Calculated properties

Calculations on the reaction Hf(NO3)4 → Hf(NO3)3* + NO3* at a full inhibitor layer of acetic acid (bound by AcOH + OH* → C2H3O2* + H2O; 6.7 per nm²), less one molecule per cell, on OH-terminated amorphous HfO2 (6.7 OH nm⁻²) (supercell area of 1.19 nm²) with HSE06-D3(BJ)//r²SCAN+rVV10 (remark: not checked against measurements; an unconfirmed saddle; one patch of a glass that a learned potential made) yield a ΔETS (vs. separated reactants) of 0.73 eV, an activation energy Ea referenced to the adsorbed state of 2.25 eV and a shift of the transition-state energy by the inhibitor, inhibited less uninhibited surface, each at its best site of 3.01 eV. With transition-state theory on r²SCAN+rVV10, we obtain for MoO2Cl2 adsorbed on a full inhibitor layer of pyridine (bound by pyridine → C5H4N* + H*; 2.0 per nm²) on a-MoO3 with 4.1 OH/nm² (Mo native oxide model) (at a gas pressure of 10 Pa, in a 1.46 nm² simulation cell) (remark: not checked against measurements; a structure isn't fully relaxed; its electronic state is in doubt; one patch of a glass that a learned potential made; with estimated vibrations) a log10 θeq of the intact molecule at 400 °C, neglecting reactions of -0.8. With r²SCAN+rVV10, we obtain for the reaction Hf(NMe2)4 → Hf(NMe2)3* + NMe2* (Hf(NMe2)4 = tetrakis(dimethylamido)hafnium) at a full inhibitor layer of 1,2-ethanedithiol (bound by ethanedithiol → C2H5S2* + ½ H2; 3.2 per nm²), less one molecule per cell, on bare ruthenium(0001) (supercell area of 1.57 nm²) (remark: not checked against measurements; the inhibitors move aside, over an unknown barrier) a reaction energy to the adsorbed products, relative to the separated reactants of -0.45 eV. Calculations on dimethylamine adsorbed on a full inhibitor layer of (dimethylamino)trimethylsilane (bound by SiMe3(NMe2) + H* → SiC3H9* + C2H7N; 0.7 per nm²) on methylated amorphous SiO2 with 2.8 × 10¹⁴ Si-CH3/cm² and 1.4 × 10¹⁴ OH/cm² (SiOCH model) (supercell area of 1.45 nm²) with r²SCAN+rVV10 (remark: one patch of a glass that a learned potential made; the slab may have a lower form) yield a closest-contact distance r_min from adsorbate H to surface H of 2.19 Å and a net QTAIM (Bader) charge of the adsorbed species of 0.01 e. With transition-state theory on rev-vdW-DF2//r²SCAN+rVV10, we obtain for the reaction [C4H9S]* + Ru(EtCp)2 → EtCp* + [C4H9S]Ru(EtCp) (Ru(EtCp)2 = bis(ethylcyclopentadienyl)ruthenium) at a full inhibitor layer of butanethiol (bound by BuSH + NH2* → C4H9S* + NH3; 3.4 per nm²) on Si(100)-2×1 fully covered by H–Si–Si–NH2 dimers with the same orientation along the row (at a gas pressure of 10 Pa, in a 1.18 nm² simulation cell) (remark: not checked against measurements; from a constrained structure, not a true saddle; with estimated vibrations) a log k (base 10, k in s⁻¹) for the surface reaction from the adsorbed state at 250 °C of -36.1. Calculations on MoO2Cl2 adsorbed on a full inhibitor layer of octylphosphonic acid (bound by OctPO3H2 → PC8H18O3* + ½ H2; 5.0 per nm²), less one molecule per cell, on pristine (100) surface of TiN (at a gas pressure of 10 Pa, in a 1.78 nm² simulation cell) with transition-state theory on rev-vdW-DF2//r²SCAN+rVV10 (remark: not checked against measurements; its electronic state is in doubt; with estimated vibrations) yield a log10 θeq of the intact molecule at 400 °C, neglecting reactions of -8.0. Calculations on the reaction Ta(NMe2)5 → Ta(NMe2)4* + NMe2* (Ta(NMe2)5 = pentakis(dimethylamido)tantalum) at a full inhibitor layer of aniline (bound by aniline → C6H6N* + ½ H2; 2.7 per nm²), less one molecule per cell, on bare tungsten(110) (supercell area of 1.48 nm²) with optB88-vdW//r²SCAN+rVV10 (remark: not checked against measurements; a product has no bond to the surface, and might desorb) yield a reaction energy to the adsorbed products, relative to the separated reactants of -0.39 eV. Calculations on the reaction AlHMe2 → AlMe2* + H* (AlHMe2 = hydridodimethylaluminium) at a full inhibitor layer of butanethiol (bound by BuSH → C4H9S* + ½ H2; 6.1 per nm²), less one molecule per cell, on bare copper(111) (at a gas pressure of 10 Pa, in a 1.48 nm² simulation cell) with transition-state theory on r²SCAN+rVV10 (remark: not checked against measurements; assumes that the H is carried off; with estimated vibrations) yield a log10 of the net turnover frequency in s⁻¹ at 150 °C, neglecting competing reactions of 4.5, a log10 of the net turnover frequency in s⁻¹ at 250 °C, neglecting competing reactions of 4.5 and a log10 of the net turnover frequency in s⁻¹ at 350 °C, neglecting competing reactions of 4.4. Calculations on H2 adsorbed on amorphous WO3 with 4.1 OH per nm² (a model of tungsten's native oxide), carrying the product of O-H* + RuCpEt(CO)2 → O-Ru(C5H5)(CO)2* + C2H6 (1.46 nm² cell, gas at 10 Pa) with transition-state theory on optB88-vdW//r²SCAN+rVV10 (remark: not checked against measurements; one patch of a glass that a learned potential made; the precursor's own reaction is doubtful) yield a log10 θeq of the intact molecule at 250 °C, neglecting reactions of -8.0. Calculations on the reaction C7H18NO3Si* + H* → C7H19NO3Si at a full inhibitor layer of (3-aminopropyl)triethoxysilane (bound by APTES + H* → SiC7H18NO2* + C2H6O; 0.9 per nm²) on OH-terminated amorphous Al2O3 (7.2 OH nm⁻²) (supercell area of 1.11 nm²) with rev-vdW-DF2//r²SCAN+rVV10 (remark: r2SCAN+rVV10 missed its lab check on layers' densities and losses; one patch of a glass that a learned potential made; the slab has a lower form) yield an activation barrier of 0.73 eV, a max ΔE‡ from a minimum on the path of 0.83 eV, a reaction energy with products adsorbed of 0.57 eV, a reaction energy with products at infinite separation of 2.38 eV and a desorption energy of the gaseous by-product of 1.81 eV. Calculations on the reaction PH2(tBu) → PH(tBu)* + H* (PH2(tBu) = (tert-butyl)phosphine) on Ge(100)-(2×1), with one H on each dimer atom (1.28 nm² cell, gas at 10 Pa) with transition-state theory on ωB97M-V//r²SCAN+rVV10 (remark: r2SCAN+rVV10 missed its lab check on sticking probabilities; the product can fall back, so it assumes a further step that takes 1 s) yield a log10 of the net turnover frequency in s⁻¹ at 150 °C, neglecting competing reactions of -12.2, a log10 of the net turnover frequency in s⁻¹ at 250 °C, neglecting competing reactions of -10.0, a log10 of the net turnover frequency in s⁻¹ at 350 °C, neglecting competing reactions of -10.1 and a log10 of the net turnover frequency in s⁻¹ at 450 °C, neglecting competing reactions of -10.5. With transition-state theory on HSE06-D3(BJ)//r²SCAN+rVV10, we obtain for the reaction Mo(PhEt)2 → Mo(PhEt)* + PhEt (Mo(PhEt)2 = bis(ethylbenzene)molybdenum) on a-Si2N2O with mixed termination (1.7 NH2 + 3.4 OH + 3.4 NH per nm²) (at a gas pressure of 10 Pa, in a 1.18 nm² simulation cell) (remark: r2SCAN+rVV10 missed its lab check on sticking probabilities; a lower path may exist; a spin crossing wasn't calculated; a structure isn't fully relaxed; crowded by its periodic images; its edge-sharing tetrahedra may be unusually reactive; its electronic state is in doubt; one patch of a glass that a learned potential made; the adsorbed product is no minimum; the products lie above the transition state; the saddle may be that of another motion; the slab has a lower form; with estimated vibrations) a log10 of the net turnover frequency in s⁻¹ at 150 °C, neglecting competing reactions of -26.1, a log10 of the net turnover frequency in s⁻¹ at 250 °C, neglecting competing reactions of -21.5, a log10 of the net turnover frequency in s⁻¹ at 350 °C, neglecting competing reactions of -18.4 and a log10 of the net turnover frequency in s⁻¹ at 450 °C, neglecting competing reactions of -16.1. Calculations on the reaction Mo(C6H6)2 → Mo(C6H6)* + C6H6 on OH-covered wurtzite CoO(0001) (5.7 bridging OH/nm²) as a model for the native oxide on Co (supercell area of 1.40 nm²) with optB88-vdW//r²SCAN+rVV10 (remark: r2SCAN+rVV10 missed its lab check on barriers; a lower path may exist; this method nearly closes the oxide's gap) yield an activation energy Ea referenced to the adsorbed state of 0.80 eV. Calculations on the reaction C2H3O2* + H2 → AcOH + H* at a full inhibitor layer of acetic acid (bound by AcOH + OH* → C2H3O2* + H2O; 3.8 per nm²) on disordered RuO2/Ru(0001) with 3.8 OH nm⁻², a stand-in for ruthenium's native oxide (at a gas pressure of 10 Pa, in a 1.57 nm² simulation cell) with transition-state theory on r²SCAN+rVV10 (remark: this method missed its lab check on layers' densities and losses; one patch of a glass that a learned potential made) yield a log10 of the reaction probability at 250 °C of -9.8. Calculations on MoO2Cl2 adsorbed on a full inhibitor layer of acetic acid (bound by AcOH → C2H3O2* + ½ H2; 7.2 per nm²), less one molecule per cell, on bare Pt(111) (1.67 nm² cell, gas at 10 Pa) with transition-state theory on optB88-vdW//r²SCAN+rVV10 (remark: not checked against measurements; with estimated vibrations) yield a log10 θeq of the intact molecule at 400 °C, neglecting reactions of -7.3. Calculations on the reaction Si-H* + Hf(NEtMe)4 → Si-Hf(NEtMe)3* + HNEtMe (Hf(NEtMe)4 = tetrakis(ethylmethylamido)hafnium) on Si0.5Ge0.5(100)-(2×1), with one H on each dimer atom (1.22 nm² cell) with ωB97M-V//r²SCAN+rVV10 (remark: r2SCAN+rVV10 missed its lab check on barriers; one random arrangement of the alloy) yield a ΔETS (vs. separated reactants) of -0.16 eV.